According to r²SCAN, Hf4Pd (space group I4/mmm) has an average Bader volume of Hf of 19.8 Å^3 and an average Bader volume of Pd of 22.2 Å^3.

According to r²SCAN+rVV10, tetragonal Hg<sub>3</sub>CdS<sub>4</sub> (space group I-42m, no. 121) has an average Bader volume of Hg of 25.1 Å^3, an average Bader volume of Cd of 20.6 Å^3 and an average Bader volume of S of 26.9 Å^3.

According to r²SCAN, Sr4Ca3 (space group Immm) has an average Bader volume of Sr of 39.7 Å^3 and an average Bader volume of Ca of 63.8 Å^3.

According to r²SCAN, hexagonal MnRu<sub>5</sub> (space group P-62m, no. 189) has an average Bader volume of Mn of 9.9 Å^3 and an average Bader volume of Ru of 14.1 Å^3.

At the r²SCAN+rVV10 level, orthorhombic AlTaCl<sub>8</sub> (space group Cmcm, no. 63) shows an average Bader volume of Al of 4.6 Å^3, an average Bader volume of Ta of 11.1 Å^3 and an average Bader volume of Cl of 31.4 Å^3.

According to r²SCAN, Er5Si4 (space group P21/c) has an average Bader volume of Er of 17.2 Å^3 and an average Bader volume of Si of 29.0 Å^3.

At the r²SCAN level, tetragonal AlAm<sub>3</sub>O<sub>5</sub> (space group I4/mcm, no. 140) shows an average Bader volume of Al of 3.4 Å^3, an average Bader volume of Am of 18.5 Å^3 and an average Bader volume of O of 13.2 Å^3.

According to r²SCAN+U, tetragonal SrMg<sub>14</sub>NiO<sub>16</sub> (space group P4/mmm, no. 123) has an average Bader volume of Sr of 12.9 Å^3, an average Bader volume of Mg of 4.6 Å^3, an average Bader volume of Ni of 8.9 Å^3 and an average Bader volume of O of 14.4 Å^3.

At the r²SCAN level, trigonal Cs<sub>3</sub>SrHg<sub>2</sub>F<sub>9</sub> (space group P-3m1, no. 164) shows an average Bader volume of Cs of 34.7 Å^3, an average Bader volume of Sr of 16.2 Å^3, an average Bader volume of Hg of 17.7 Å^3 and an average Bader volume of F of 16.1 Å^3.

At the r²SCAN level, orthorhombic YbAl<sub>3</sub>CmO<sub>7</sub> (space group Cmm2, no. 35) shows an average Bader volume of Yb of 15.2 Å^3, an average Bader volume of Al of 3.5 Å^3, an average QTAIM atomic volume of Cm of 17.7 Å^3 and an average Bader volume of O of 15.7 Å^3.

At the r²SCAN+rVV10 level, trigonal KTlMgBr<sub>6</sub> (space group P-31c, no. 163) shows an average Bader volume of K of 22.0 Å^3, an average Bader volume of Tl of 19.5 Å^3, an average Bader volume of Mg of 5.9 Å^3 and an average Bader volume of Br of 40.5 Å^3.

According to r²SCAN+rVV10, HgCdS2 (space group P-4m2) has an average Bader volume of Hg of 25.2 Å^3, an average Bader volume of Cd of 20.5 Å^3 and an average Bader volume of S of 27.8 Å^3.

According to r²SCAN, cubic Sc<sub>2</sub>AuIn (space group Fm-3m, no. 225) has an average Bader volume of Sc of 12.0 Å^3, an average Bader volume of Au of 30.6 Å^3 and an average Bader volume of In of 28.9 Å^3.

At the r²SCAN+rVV10 level, monoclinic C<sub>4</sub>H<sub>16</sub>In<sub>2</sub>N<sub>2</sub>S<sub>7</sub>Sb<sub>2</sub> (space group C2/c, no. 15) shows an average Bader volume of N of 10.3 Å^3, an average Bader volume of H of 5.5 Å^3, an average Bader volume of In of 18.7 Å^3, an average Bader volume of Sb of 25.8 Å^3, an average Bader volume of C of 9.7 Å^3 and an average Bader volume of S of 32.9 Å^3.

At the r²SCAN level, tetragonal Ti<sub>5</sub>Ni<sub>4</sub>Ru (space group P4/mmm, no. 123) shows an average Bader volume of Ti of 9.9 Å^3, an average Bader volume of Ni of 16.6 Å^3 and an average Bader volume of Ru of 19.6 Å^3.

According to r²SCAN+U, triclinic ZnVSF<sub>5</sub> (space group P-1, no. 2) has an average Bader volume of Zn of 10.8 Å^3, an average Bader volume of V of 7.1 Å^3, an average Bader volume of S of 30.8 Å^3 and an average Bader volume of F of 14.7 Å^3.

According to r²SCAN, hexagonal chromium phosphide (space group P6<sub>3</sub>/mmc, no. 194) has an average Bader volume of Cr of 9.9 Å^3 and an average Bader volume of P of 19.1 Å^3.

According to r²SCAN+rVV10, monoclinic La<sub>6</sub>SbP<sub>2</sub>S<sub>3</sub> (space group C2/m, no. 12) has an average Bader volume of La of 22.9 Å^3, an average Bader volume of Sb of 39.5 Å^3, an average Bader volume of P of 32.5 Å^3 and an average Bader volume of S of 29.8 Å^3.

At the r²SCAN level, orthorhombic MgZrGaAl (space group Pmmm, no. 47) shows an average Bader volume of Mg of 6.0 Å^3, an average Bader volume of Zr of 18.5 Å^3, an average Bader volume of Ga of 25.2 Å^3 and an average Bader volume of Al of 22.3 Å^3.

At the r²SCAN level, SrPtZn2Ga (space group Imm2) shows an average Bader volume of Sr of 18.6 Å^3, an average Bader volume of Pt of 26.3 Å^3, an average Bader volume of Zn of 17.7 Å^3 and an average Bader volume of Ga of 19.2 Å^3.

According to r²SCAN, rhombohedral Mn<sub>3</sub>Pd<sub>5</sub>Sn<sub>2</sub> (space group R-3m, no. 166) has an average Bader volume of Mn of 11.6 Å^3, an average Bader volume of Pd of 18.3 Å^3 and an average Bader volume of Sn of 17.0 Å^3.

At the r²SCAN+rVV10 level, triclinic C<sub>30</sub>H<sub>40</sub>Br<sub>2</sub>O<sub>2</sub>S<sub>2</sub> (space group P-1, no. 2) shows an average Bader volume of C of 9.2 Å^3, an average Bader volume of H of 6.8 Å^3, an average Bader volume of O of 13.8 Å^3, an average Bader volume of S of 23.8 Å^3 and an average Bader volume of Br of 36.8 Å^3.

At the r²SCAN+U level, triclinic CuNbO<sub>3</sub>Cl (space group P-1, no. 2) shows an average Bader volume of Cu of 10.8 Å^3, an average Bader volume of Nb of 10.0 Å^3, an average Bader volume of O of 14.5 Å^3 and an average Bader volume of Cl of 22.7 Å^3.

At the r²SCAN+rVV10 level, RbUSeS (space group R3m) shows an average Bader volume of Rb of 28.3 Å^3, an average Bader volume of U of 22.2 Å^3, an average Bader volume of Se of 36.8 Å^3 and an average Bader volume of S of 32.5 Å^3.

According to r²SCAN, Mg4HfIn7 (space group P-3m1) has an average Bader volume of Mg of 8.7 Å^3, an average Bader volume of Hf of 20.7 Å^3 and an average Bader volume of In of 32.1 Å^3.

At the r²SCAN level, VCu3Zn2 (space group P4/mmm) shows an average Bader volume of V of 11.4 Å^3, an average Bader volume of Cu of 13.2 Å^3 and an average Bader volume of Zn of 12.2 Å^3.

According to r²SCAN+U, triclinic BaCoRuO<sub>5</sub> (space group P-1, no. 2) has an average Bader volume of Ba of 21.7 Å^3, an average Bader volume of Co of 9.5 Å^3, an average Bader volume of Ru of 9.8 Å^3 and an average Bader volume of O of 12.6 Å^3.

At the r²SCAN level, tetragonal La<sub>8</sub>CoRh<sub>5</sub> (space group I-4, no. 82) shows an average Bader volume of La of 23.6 Å^3, an average Bader volume of Co of 25.1 Å^3 and an average Bader volume of Rh of 29.0 Å^3.

At the r²SCAN level, orthorhombic YZr<sub>2</sub>NiCu<sub>2</sub>Al<sub>3</sub> (space group Amm2, no. 38) shows an average Bader volume of Y of 14.9 Å^3, an average Bader volume of Zr of 15.6 Å^3, an average Bader volume of Ni of 24.3 Å^3, an average Bader volume of Cu of 22.4 Å^3 and an average Bader volume of Al of 12.7 Å^3.

At the r²SCAN level, tetragonal Ti<sub>2</sub>MoSi (space group P4/mmm, no. 123) shows an average Bader volume of Ti of 10.2 Å^3, an average Bader volume of Mo of 19.6 Å^3 and an average Bader volume of Si of 19.8 Å^3.

According to r²SCAN+rVV10, CaIr4Bi12 (space group Im-3) has an average Bader volume of Ca of 17.0 Å^3, an average Bader volume of Ir of 23.5 Å^3 and an average Bader volume of Bi of 29.4 Å^3.

According to r²SCAN, CaZrIrO6 (space group P-31c) has an average Bader volume of Ca of 12.3 Å^3, an average Bader volume of Zr of 10.2 Å^3, an average Bader volume of Ir of 10.6 Å^3 and an average Bader volume of O of 14.6 Å^3.